First-principles data

We ran r²SCAN on LaCu4In (F-43m) and found that its linear pressure coefficient of Eg is -11.6 meV/GPa, its calculated ∂Eg/∂(ln V) is 1.16 eV, its calculated logarithmic volume derivative of the minimum direct bandgap is -0.96 eV and its bulk modulus under hydrostatic loading is 100 GPa.
When BaSr₃Co₄O₁₂ (P1) is calculated with r2SCAN+U, the linear pressure coefficient of Eg is -17.9 meV/GPa, the calculated ∂Eg/∂(ln V) is 1.55 eV, the calculated logarithmic volume derivative of the minimum direct bandgap is 1.53 eV, the volume scaling exponent of the magnetic moment is 0.62 and the bulk modulus under hydrostatic loading is 86.8 GPa.
When AuScSnS₃ (Pnma) is calculated with r²SCAN, the linear pressure coefficient of Eg is -78.2 meV/GPa, the calculated ∂Eg/∂(ln V) is 4.04 eV, the calculated logarithmic volume derivative of the minimum direct bandgap is 3.31 eV and the bulk modulus under hydrostatic loading is 51.7 GPa.
We ran r²SCAN on Ca₁₁Fe₂N₁₀ (Cm) and found that its linear pressure coefficient of Eg is -68.9 meV/GPa, its calculated ∂Eg/∂(ln V) is 3.97 eV, its calculated logarithmic volume derivative of the minimum direct bandgap is 3.97 eV, its volume scaling exponent of the magnetic moment is 0.24 and its bulk modulus under hydrostatic loading is 57.6 GPa.
When KAg₃Te₂ (C2/m) is calculated with r2SCAN+rVV10, the linear pressure coefficient of Eg is 0.5 meV/GPa, the calculated ∂Eg/∂(ln V) is -0.02 eV, the calculated logarithmic volume derivative of the minimum direct bandgap is -0.85 eV and the bulk modulus under hydrostatic loading is 31.3 GPa.
When SnTeSe₄ (C2/m) is calculated with r2SCAN+rVV10, the linear pressure coefficient of Eg is -111 meV/GPa, the calculated ∂Eg/∂(ln V) is 2.92 eV, the calculated logarithmic volume derivative of the minimum direct bandgap is -0.47 eV and the bulk modulus under hydrostatic loading is 26.3 GPa.
We ran r²SCAN on InGeIrO6 (P-31c) and found that its linear pressure coefficient of Eg is -2.6 meV/GPa, its calculated ∂Eg/∂(ln V) is 0.45 eV, its calculated logarithmic volume derivative of the minimum direct bandgap is 0.03 eV, its volume scaling exponent of the magnetic moment is 0.23 and its bulk modulus under hydrostatic loading is 178 GPa.
When spinel Lu₂MgS₄ is calculated with r²SCAN, the linear pressure coefficient of Eg is -29.9 meV/GPa, the calculated ∂Eg/∂(ln V) is 2.11 eV, the calculated logarithmic volume derivative of the minimum direct bandgap is 2.11 eV and the bulk modulus under hydrostatic loading is 70.6 GPa.
When SrLaMgNbO₆ (I4̄) is calculated with r²SCAN, the linear pressure coefficient of Eg is 11.9 meV/GPa, the calculated ∂Eg/∂(ln V) is -1.80 eV, the calculated logarithmic volume derivative of the minimum direct bandgap is -2.02 eV and the bulk modulus under hydrostatic loading is 152 GPa.
We ran r2SCAN+U+rVV10 on molybdenum(V) fluoride (Pbcm) and found that its linear pressure coefficient of Eg is -19.0 meV/GPa, its calculated ∂Eg/∂(ln V) is 0.28 eV, its calculated logarithmic volume derivative of the minimum direct bandgap is 0.27 eV, its volume scaling exponent of the magnetic moment is 0.03 and its bulk modulus under hydrostatic loading is 14.7 GPa.
We ran r2SCAN+rVV10 on CaYBiSe₄ (P2/m) and found that its linear pressure coefficient of Eg is -68.2 meV/GPa, its calculated ∂Eg/∂(ln V) is 3.03 eV, its calculated logarithmic volume derivative of the minimum direct bandgap is 2.26 eV and its bulk modulus under hydrostatic loading is 44.4 GPa.
When CaW2O6 (P1) is calculated with r2SCAN+U, the linear pressure coefficient of Eg is -7.9 meV/GPa, the calculated ∂Eg/∂(ln V) is 1.29 eV, the calculated logarithmic volume derivative of the minimum direct bandgap is 1.36 eV, the volume scaling exponent of the magnetic moment is 0.34 and the bulk modulus under hydrostatic loading is 163 GPa.
We ran r2SCAN+rVV10 on CoFeSe₂ (P4̄m2) and found that its linear pressure coefficient of Eg is -53.3 meV/GPa, its calculated ∂Eg/∂(ln V) is 1.40 eV, its calculated logarithmic volume derivative of the minimum direct bandgap is 1.14 eV, its volume scaling exponent of the magnetic moment is 0.24 and its bulk modulus under hydrostatic loading is 26.3 GPa.
We ran r²SCAN on YBS₃ (P2₁/c) and found that its linear pressure coefficient of Eg is -22.9 meV/GPa, its calculated ∂Eg/∂(ln V) is 1.37 eV, its calculated logarithmic volume derivative of the minimum direct bandgap is 1.87 eV and its bulk modulus under hydrostatic loading is 59.6 GPa.
When C₁₀H₂₆O₆P₂Sn (P1̄) is calculated with r2SCAN+rVV10, the linear pressure coefficient of Eg is 11.7 meV/GPa, the calculated ∂Eg/∂(ln V) is -0.12 eV, the calculated logarithmic volume derivative of the minimum direct bandgap is 0.50 eV and the bulk modulus under hydrostatic loading is 10.4 GPa.
When NaIrCdH₆ (F4̄3m) is calculated with r²SCAN, the linear pressure coefficient of Eg is -26.6 meV/GPa, the calculated ∂Eg/∂(ln V) is 1.61 eV, the calculated logarithmic volume derivative of the minimum direct bandgap is -0.78 eV and the bulk modulus under hydrostatic loading is 60.6 GPa.
We ran r²SCAN on Ca₂MgS₃ (Immm) and found that its linear pressure coefficient of Eg is -35.0 meV/GPa, its calculated ∂Eg/∂(ln V) is 2.30 eV, its calculated logarithmic volume derivative of the minimum direct bandgap is 1.17 eV and its bulk modulus under hydrostatic loading is 65.7 GPa.
When KPd₂F₅ (Pnma) is calculated with r²SCAN, the linear pressure coefficient of Eg is 12.1 meV/GPa, the calculated ∂Eg/∂(ln V) is -0.40 eV, the calculated logarithmic volume derivative of the minimum direct bandgap is -0.28 eV, the volume scaling exponent of the magnetic moment is 0.00 and the bulk modulus under hydrostatic loading is 33.5 GPa.
When fluorite zirconium(IV) oxide is calculated with r²SCAN, the linear pressure coefficient of Eg is 12.1 meV/GPa, the calculated ∂Eg/∂(ln V) is -3.12 eV, the calculated logarithmic volume derivative of the minimum direct bandgap is -3.91 eV and the bulk modulus under hydrostatic loading is 257 GPa. Experimentally, ZrO2 (cubic, Fm-3m) has a bulk modulus of 239 GPa (film, nanostructure, nanocrystalline, 5-10 nm grains, stabilizer-free, derived from indentation, nanoindentation).
We ran r²SCAN on lithium yttrium tetraphosphate (C2/c) and found that its linear pressure coefficient of Eg is 59.4 meV/GPa, its calculated ∂Eg/∂(ln V) is -3.49 eV, its calculated logarithmic volume derivative of the minimum direct bandgap is -3.55 eV and its bulk modulus under hydrostatic loading is 58.8 GPa.
We ran r2SCAN+rVV10 on Ca₃AsBr₃ (Pm3̄m) and found that its linear pressure coefficient of Eg is -51.8 meV/GPa, its calculated ∂Eg/∂(ln V) is 2.06 eV, its calculated logarithmic volume derivative of the minimum direct bandgap is 2.06 eV and its bulk modulus under hydrostatic loading is 39.7 GPa.
When CdVO₃Cl (Pnma) is calculated with r²SCAN, the linear pressure coefficient of Eg is 9.7 meV/GPa, the calculated ∂Eg/∂(ln V) is -0.39 eV, the calculated logarithmic volume derivative of the minimum direct bandgap is -0.55 eV and the bulk modulus under hydrostatic loading is 40.4 GPa.
When YIrO₄ (P2₁/c) is calculated with r²SCAN, the linear pressure coefficient of Eg is -12.7 meV/GPa, the calculated ∂Eg/∂(ln V) is 2.15 eV, the calculated logarithmic volume derivative of the minimum direct bandgap is 3.30 eV, the volume scaling exponent of the magnetic moment is 0.60 and the bulk modulus under hydrostatic loading is 169 GPa.
When CaSnF₆ (P312) is calculated with r²SCAN, the linear pressure coefficient of Eg is 48.6 meV/GPa, the calculated ∂Eg/∂(ln V) is -1.44 eV, the calculated logarithmic volume derivative of the minimum direct bandgap is -1.72 eV and the bulk modulus under hydrostatic loading is 29.7 GPa.
We ran r2SCAN+rVV10 on α-beryllium dichloride (Ibam) and found that its linear pressure coefficient of Eg is -259 meV/GPa, its calculated ∂Eg/∂(ln V) is 2.92 eV, its calculated logarithmic volume derivative of the minimum direct bandgap is 3.93 eV and its bulk modulus under hydrostatic loading is 11.3 GPa.
We ran r2SCAN+rVV10 on ordered W₀.₈₇₅Mo₀.₁₂₅Se₂ (P6̄m2) and found that its linear pressure coefficient of Eg is -84.9 meV/GPa, its calculated ∂Eg/∂(ln V) is 3.34 eV and its bulk modulus under hydrostatic loading is 39.3 GPa.
When RbNaLi₆Si₂O₈ (C2/m) is calculated with r²SCAN, the linear pressure coefficient of Eg is 87.3 meV/GPa, the calculated ∂Eg/∂(ln V) is -6.21 eV, the calculated logarithmic volume derivative of the minimum direct bandgap is -6.28 eV and the bulk modulus under hydrostatic loading is 71.1 GPa.
We ran r²SCAN on CsAgSnF₆ (P312) and found that its linear pressure coefficient of Eg is -40.4 meV/GPa, its calculated ∂Eg/∂(ln V) is 0.81 eV, its calculated logarithmic volume derivative of the minimum direct bandgap is 0.78 eV and its bulk modulus under hydrostatic loading is 20.1 GPa.
When Ag₃Sc(AsO₄)₂ (C2/m) is calculated with r²SCAN, the linear pressure coefficient of Eg is -7.3 meV/GPa, the calculated ∂Eg/∂(ln V) is 0.71 eV, the calculated logarithmic volume derivative of the minimum direct bandgap is 0.12 eV and the bulk modulus under hydrostatic loading is 98.2 GPa.
When Al₂CrO₅ (C2/c) is calculated with r2SCAN+U, the linear pressure coefficient of Eg is 0.3 meV/GPa, the calculated ∂Eg/∂(ln V) is -0.06 eV, the calculated logarithmic volume derivative of the minimum direct bandgap is -0.30 eV, the volume scaling exponent of the magnetic moment is 0.57 and the bulk modulus under hydrostatic loading is 230 GPa.
We ran r²SCAN on Sr₂ScTaO₆ (C2/m) and found that its linear pressure coefficient of Eg is 16.5 meV/GPa, its calculated ∂Eg/∂(ln V) is -2.71 eV, its calculated logarithmic volume derivative of the minimum direct bandgap is -3.12 eV and its bulk modulus under hydrostatic loading is 165 GPa.
We ran r2SCAN+rVV10 on Ba₂MnTe₃ (Cmcm) and found that its linear pressure coefficient of Eg is -118 meV/GPa, its calculated ∂Eg/∂(ln V) is 2.76 eV, its calculated logarithmic volume derivative of the minimum direct bandgap is 1.75 eV, its volume scaling exponent of the magnetic moment is 0.05 and its bulk modulus under hydrostatic loading is 23.4 GPa.